Task: estimate the ωB97X-D3(BJ) result for the reactant complex of the gas-phase ligand exchange Ni(CH2CHCH2)Cp + Al(N(CH3)2)3 → Ni(N(CH3)2)Cp + Al(CH2CHCH2)(N(CH3)2)2 (singlet state).
Answer: distance between the Ni and C atoms whose bond is broken in the reaction 1.94 angstrom, MBO of the Ni–C bond that breaks in the reaction 2.01, distance between the Al and N atoms whose bond is broken in the reaction 1.78 angstrom, MBO of the Al–N bond that breaks in the reaction 1.12, Ni–N distance (bond formed in the reaction) 4.23 angstrom and Mayer bond index of the Ni-N bond that the reaction creates 0.00

Q: What does ωB97X-D3(BJ) give for the product complex (PC) for Ni(CH2CHCH2)2 + HI → Ni(CH2CHCH2)I + CH3CHCH2 (protolysis, gas phase) (singlet state)?
A: The distance between the Ni and C atoms whose bond is broken in the reaction is 2.11 angstrom, the MBO of the Ni–C bond that breaks in the reaction is 0.92, the distance between the H and I atoms whose bond is broken in the reaction is 3.86 angstrom, the MBO of the H–I bond that breaks in the reaction is 0.00, the Ni–I distance (bond formed in the reaction) is 2.48 angstrom and the Mayer bond index of the Ni-I bond that the reaction creates is 0.84.

Q: What does ωB97X-D3(BJ) give for the reactant complex of the gas-phase ligand exchange NiCp(NO) + AlH3 → NiH(NO) + AlH2Cp (singlet) (remark: spin-contaminated)?
A: The distance between the Ni and C atoms whose bond is broken in the reaction is 2.13 angstrom, the MBO of the Ni–C bond that breaks in the reaction is 1.86, the distance between the Al and H atoms whose bond is broken in the reaction is 1.59 angstrom, the MBO of the Al–H bond that breaks in the reaction is 0.94, the Ni–H distance (bond formed in the reaction) is 3.22 angstrom and the Mayer bond index of the Ni-H bond that the reaction creates is 0.00.

Task: estimate the ωB97X-D3(BJ) result for the gas-phase ligand exchange Ni(CH2CHCH2)Cp + Al(C2H5)3 → Ni(C2H5)Cp + Al(CH2CHCH2)(C2H5)2.
Answer: Ni-C bond length in the first product (bond formed by the reaction) 1.87 angstrom, Mayer's bond order for the new nickel-carbon bond in the first-listed product 0.89, Hirshfeld atomic charge of nickel in product 1 0.09 e, length of the new aluminum–carbon bond in the second reaction product 2.00 angstrom, BO_Mayer(Al–C) of the new bond in product 2 1.52 and Hirshfeld atomic charge of Al in the second reaction product 0.48 e